{"compound": "Ca2Ag2ZrSe4S", "space_group": "Cm, No. 8", "method": "r²SCAN", "formation energy [eV/atom]": -1.40}